[r2SCAN+rVV10] CF2OS (P21/c), -1.5% (010) biaxial strain (remark: doubtful): direction-averaged hole mass mh (harmonic mean) = 3.132 m_0
[PET-OMAD-S (machine-learned potential)] BaRh3Pb2 (P6/mmm): volume per atom = 22 A^3/atom
[GGA-PBEsol] TaMo6 (R-3m) (remark: without LO-TO splitting): highest Γ-point phonon frequency = 235 1/cm
[GGA-PBEsol] Co9ZnGa2 (P4/mmm), at 8 gigapascals: volume per atom = 11 A^3/atom
[r²SCAN] TiPtSi (P-62m): G_Hill = 100.3 GPa, E_VRH = 258.4 GPa, relative energy vs. the Pnma polymorph = 44.95 meV per atom, Poisson's ratio (Voigt–Reuss–Hill average) = 0.288, polycrystalline longitudinal sound velocity = 5.769 km/s, transverse acoustic velocity vT in polycrystalline form = 3.150 km/s
[SG4] WNiRu (Cmmm): electronic density of states near the Fermi level (within about 0.2 eV) = 1.060 states/eV per atom
[HSE] Cd3Be2Se4Te (R3m), [0001] axis strained uniaxially by +3%: computed direct band gap = 0.568 eV, E_strain = 6.735 meV per atom, σ_uniaxial (tensile > 0) = 2.897 GPa
[r2SCAN+D3(BJ)] TiZr2Se3Te2S (Cm), lattice parameters set to HfZr2Se3Te2S values: mean nearest-neighbor separation = 2.642 Å, mean Ti-site bond distance (CN = 6) = 2.672 Å
[r2SCAN+D3(BJ)] 1T-PtSe2 (P-3m1): lowest zone-center optical phonon frequency (negative if imaginary) = 176.2 1/cm
[r²SCAN] Ba2MnSe4 (Fmmm), [100] axis strained uniaxially by -3% (remark: not the ground state): volume per atom = 28 A^3/atom
[WC] Ta3Mn2Pd (P4/mmm): electronic density of states near the Fermi level (within about 0.2 eV) = 0.486 states/eV per atom
[r²SCAN] Ni9GeSb2 (P4/mmm), ε = -3% along [001], all other strain components zero: mean nearest-neighbor separation = 2.512 Å, shortest Sb–neighbor distance in the first coordination shell = 2.569 Å, longest Sb–neighbour distance in the first coordination sphere = 2.580 Å
[SOGGA] Gd2S2Te (P-3m1): magnetic moment = 2.8 μB/atom
[LDA] TiBi4 (Ibam): computed energy gap = 0.0 eV
[SevenNet-l3i5 (machine-learned potential)] Ga4AlN2As3 (R3m) (remark: without LO-TO splitting): highest Γ-point phonon frequency = 506 1/cm
[HLE17] Mg2ZrSiO6 (R3): effective mass of electrons = 2.05 m_0
[WC] TaMn2Ga (Fm-3m): magnetic moment = 0.5 μB/atom
[r²SCAN] Ti3VMoC5 (Cm): formation enthalpy = -0.8 eV atom⁻¹
[r²SCAN] Au5Al (P4/mmm), +1.6% (001) biaxial strain: electronic density of states near the Fermi level (within about 0.2 eV) = 0.288 states/eV per atom, mean in-plane stress σ∥ (positive = tensile) = 1.960 GPa
[r²SCAN] MgSc2Ir (P4/mmm), +0.5% (110) biaxial strain: volume per atom = 21 A^3/atom
[LC-ωPBE] sodium hydrosulfide (NaHS) (P4/nmm): lowest photon energy hν with α ≥ 10 μm⁻¹ = 9.739 eV, reflectivity R(λ = 589 nm) = 4.269 %, n(589 nm) = 1.521, k at 589 nm = 0.000, n(193 nm) = 1.623, k at 193 nm = 0.000
[PET-OMat-S (machine-learned potential)] Au4Sn3Sb (I4/mmm): formation enthalpy = -0.1 eV atom⁻¹
[r²SCAN] Cu2Al2SiGeSe8 (C2): computed direct band gap = 1.557 eV
[v2-sregTM] Co3Mn2Pd2Ni (P-4m2): magnetic moment = 1.8 μB/atom
[HSE06+D3] SiSe2 (P-3m1), +2.25% biaxial strain in the (0001) plane: computed energy gap = 1.2 eV [expt.: unstrained SiSe2 (phase not stated): band gap 2.4 eV]
[MACE-MPA-0 (machine-learned potential)] Cu3Au-type TaIr3: polycrystalline longitudinal sound velocity = 5.751 km/s, transverse acoustic velocity vT in polycrystalline form = 3.267 km/s, Debye temperature ΘD from the average sound velocity = 437.4 K
[OFR2] bismuth monotelluride (BiTe) (F-43m): relative energy (rocksalt phase = 0) = 328.1 meV per atom
[AM05] Nb7Ru (Im-3m), [001] axis strained uniaxially by +4.5%: electronic density of states near the Fermi level (within about 0.2 eV) = 1.062 states/eV per atom
[LAK] SrMg3PbN4 (Cm): volume per atom = 15 A^3/atom
[PET-OMat-S (machine-learned potential)] Co2Pd2Cu (I4mm) (remark: without LO-TO splitting): highest Γ-point phonon frequency = 254 1/cm
[AM05] Rb3TaSe4 (I-43m): effective mass of electrons = 0.89 m_0
[GGA-PBEsol] Cs2RbTaS2Se2 (P2): total-energy difference E − E(ordered Fmm2) = -2.229 meV per atom